First-principles data

According to GW (G0W0@PBE), zinc-blende boron monoarsenide (at 9 gigapascals) has a theoretical smallest valence-to-conduction band gap at the same k-point of 4.192 eV. In experiments on BAs (F-43m) at ambient pressure, the smallest direct gap is 4.12 eV (298 K, ellipsometry).
According to GGA-PBEsol, elemental sodium in Im-3m, #229 (I-43d symmetry prior to optimization) has a bulk elastic modulus of 8 GPa. In experiments on it, the bulk modulus is 6.3 GPa (299 K, direct isothermal compression).
At the LDA level, Ta2WCu intermetallic in P4/mmm, #123 shows a mean density of states in a window of roughly ±0.2 eV centred on E_F of 0.851 states/eV per atom and an average Fermi velocity of 3.279 10⁵ m/s.
At the PBEsol+D3(BJ) level, InAlN2 in P3m1 shows a theoretical E_gap of 0.93 eV. Experiment gives Al0.5In0.5N (alloy, wurtzite, P63mc) an optical gap of 2.56 eV (film, sputtered on sapphire, degenerate n-type 10^20-10^21 cm-3, Burstein-Moss shifted).